First-principles data

r2SCAN run on yttrium indium oxide (space group Cm) finished: formation energy per atom = -2.8 eV per atom
PBEsol run on Mg4PtZnGe2 (space group P-6m2) finished: average DOS within approximately ±0.2 eV of the Fermi level = 0.394 states/eV per atom